{"formula": "K2PdO2", "sg": "Cmc21", "case": "neutral Li interstitial, 30-atom cell, from the pure elements", "xc": "MS-B86bl", "remark": "doubtful: it includes the strain energy of another functional's geometry", "E_f [eV]": 1.68}
{"formula": "indium gallium nitride (In3Ga2N5)", "sg": "Cm, monoclinic", "case": "neutral missing In atom (site 1 of 3), 30-atom supercell, elemental reference states", "xc": "PBEsol", "E_f [eV]": 6.48}
{"formula": "Pb8Se3Te5", "sg": "P2/m, monoclinic", "case": "neutral missing Te atom (site 1 of 3), 32-atom supercell, elemental reference states", "xc": "PET-OMAD-S (machine-learned potential)", "E_f [eV]": 1.90}
{"formula": "W3MoGe2Si6", "sg": "C2/m, monoclinic", "case": "neutral missing Ge atom, 36-atom supercell, elemental reference states", "xc": "PBEsol", "E_f [eV]": 2.01}
{"formula": "Sr2Pt4NiGe3", "sg": "P-4m2", "case": "neutral Sr interstitial, 30-atom cell, from the pure elements", "xc": "PBEsol", "E_f [eV]": 1.54}
{"formula": "Sc3Pd4Ag intermetallic", "sg": "R-3m, rhombohedral", "case": "neutral missing Sc atom (14-fold site), 32-atom supercell, elemental reference states", "xc": "PBEsol", "remark": "doubtful", "E_f [eV]": 2.74}
{"formula": "MgAu2Bi intermetallic", "sg": "P4/mmm, tetragonal", "case": "neutral missing Bi atom, 32-atom supercell, elemental reference states", "xc": "PET-MAD-S 1.6 (machine-learned potential)", "E_f [eV]": 0.09}
{"formula": "lithium tantalum niobium oxide (Li2TaNbO6)", "sg": "Pmm2, orthorhombic", "case": "neutral missing O atom (next to 2 Li, 1 Nb and 1 Ta), 40-atom supercell, elemental reference states", "xc": "HSE06", "remark": "doubtful: it includes the strain energy of another functional's geometry", "E_f [eV]": 6.27}
{"formula": "magnesium indium selenide (MgIn2Se4)", "sg": "Fd-3m, cubic", "case": "neutral native Mg interstitial, 28-atom supercell, elemental reference states", "xc": "HSE06", "remark": "doubtful: it includes the strain energy of another functional's geometry", "E_f [eV]": 0.29}
{"formula": "indium gallium aluminum phosphide (InGa5Al2P8)", "sg": "Pm, monoclinic", "case": "neutral interstitial H, 32-atom supercell, elemental reference states", "xc": "PET-MAD-S 1.6 (machine-learned potential)", "E_f [eV]": 1.28}
{"formula": "calcium copper silicide (CaCu11Si)", "sg": "P-1, triclinic", "case": "neutral missing Cu atom (next to 10 Cu), 26-atom supercell, elemental reference states", "xc": "r2SCAN", "E_f [eV]": 1.18}
{"formula": "CaMg4Rh intermetallic", "sg": "Pmma, orthorhombic", "case": "neutral Mg-on-Rh antisite defect, 24-atom supercell, elemental reference states", "xc": "PET-OMAD-S (machine-learned potential)", "E_f [eV]": 1.87}
{"formula": "SrAg4 intermetallic", "sg": "I4/mmm, tetragonal", "case": "neutral missing Ag atom (8-fold site), Ag-rich limit, 25-atom supercell", "xc": "r2SCAN+SOC", "E_f [eV]": 0.42}
{"formula": "titanium tantalum niobium carbide (TiTa2NbC4)", "sg": "P4/mmm, tetragonal", "case": "neutral Ti-on-Ta antisite defect, 32-atom supercell, elemental reference states", "xc": "r2SCAN+SOC", "E_f [eV]": -0.71}
{"formula": "scandium iridium oxide (Sc2IrO6)", "sg": "P42/mnm, tetragonal", "case": "neutral missing O atom (site 1 of 2), 36-atom supercell, elemental reference states", "xc": "r2SCAN", "E_f [eV]": 2.59}
{"formula": "mercury antimonide (HgSb2)", "sg": "P-3m1, trigonal", "case": "neutral interstitial O, Sb-rich limit, 27-atom supercell", "xc": "BEEF-vdW", "remark": "doubtful: it includes the strain energy of another functional's geometry", "E_f [eV]": -1.02}
{"formula": "Mg3CdZn2Se6", "sg": "Cm", "case": "neutral Cd-on-Zn antisite (site 2 of 2), 36-atom cell, from the pure elements", "xc": "HSE06", "remark": "doubtful: it includes the strain energy of another functional's geometry", "E_f [eV]": 0.20}
{"formula": "InGa3P3As", "sg": "Amm2", "case": "neutral As vacancy, 32-atom cell, from the pure elements", "xc": "AM05", "remark": "doubtful: it includes the strain energy of another functional's geometry", "E_f [eV]": 3.38}
{"formula": "indium gallium aluminum phosphide (In2GaAl4P7)", "sg": "Imm2, orthorhombic", "case": "neutral Al-on-In antisite defect, 28-atom supercell, elemental reference states", "xc": "LDA", "remark": "doubtful: it includes the strain energy of another functional's geometry", "E_f [eV]": -0.67}
{"formula": "Ta2NbC3", "sg": "P-3m1", "case": "neutral Nb vacancy, 48-atom cell, from the pure elements", "xc": "HSE06", "remark": "doubtful: it includes the strain energy of another functional's geometry", "E_f [eV]": 4.87}
{"formula": "V9W4 intermetallic", "sg": "R-3m, rhombohedral", "case": "neutral missing vanadium atom (6-fold site), V-rich limit, 52-atom supercell", "xc": "r2SCAN+SOC", "remark": "doubtful: it includes the strain energy of another functional's geometry", "E_f [eV]": 2.40}
{"formula": "nickel zinc silicide (Ni3ZnSi2)", "sg": "P6/mmm, hexagonal", "case": "neutral missing Si atom, 36-atom supercell, elemental reference states", "xc": "PET-MAD-S 1.6 (machine-learned potential)", "E_f [eV]": 2.69}
{"formula": "6H-zinc(II) sulfide", "case": "neutral missing Zn atom (site 1 of 3), Zn-rich limit, 36-atom supercell", "xc": "r2SCAN", "E_f [eV]": 4.62}
{"formula": "ZrTi2SiO8", "sg": "Cmmm, orthorhombic", "case": "neutral Si-on-Zr antisite defect, 48-atom supercell, elemental reference states", "xc": "LDA", "remark": "doubtful: it includes the strain energy of another functional's geometry", "E_f [eV]": 3.21}
{"formula": "TiSn3S7Se", "sg": "R3m, rhombohedral", "case": "neutral native S interstitial, 24-atom supercell, elemental reference states", "xc": "r2SCAN", "remark": "doubtful: the cell, or its vacuum, may be too small for this result", "E_f [eV]": 1.06}
{"formula": "Mg4Zr5", "sg": "I4/mmm", "case": "neutral Zr-on-Mg antisite, 27-atom cell, Zr-rich", "xc": "r2SCAN", "E_f [eV]": 0.10}
{"formula": "Al2PAs", "sg": "C2/m, monoclinic", "case": "neutral missing As atom, 32-atom supercell, elemental reference states", "xc": "r2SCAN", "E_f [eV]": 1.61}
{"formula": "Sr2Zn4GaSn3", "sg": "P-4m2", "case": "neutral B interstitial, 30-atom cell, from the pure elements", "xc": "TM", "remark": "doubtful: it includes the strain energy of another functional's geometry", "E_f [eV]": 2.54}
{"formula": "rhodium zinc germanide (Rh4ZnGe2)", "sg": "P4/mmm, tetragonal", "case": "neutral interstitial N, 28-atom supercell, elemental reference states", "xc": "HSE06", "remark": "doubtful: it includes the strain energy of another functional's geometry", "E_f [eV]": 2.67}
{"formula": "ruthenium triiodide (RuI3)", "sg": "P63/mcm, hexagonal", "case": "neutral I-on-Ru antisite defect, I-rich limit, 24-atom supercell", "xc": "GAM", "remark": "doubtful: it includes the strain energy of another functional's geometry", "E_f [eV]": 1.66}
{"formula": "rubidium magnesium antimonide (RbMg4Sb3)", "sg": "R-3m, rhombohedral", "case": "neutral missing Mg atom (4-fold site), 32-atom supercell, elemental reference states", "xc": "LDA", "remark": "doubtful: it includes the strain energy of another functional's geometry", "E_f [eV]": 1.88}
{"formula": "magnesium vanadium germanide (MgVGe)", "sg": "P4/nmm, tetragonal", "case": "neutral missing vanadium atom, 24-atom supercell, elemental reference states", "xc": "HSE06", "remark": "doubtful: it includes the strain energy of another functional's geometry", "E_f [eV]": 2.16}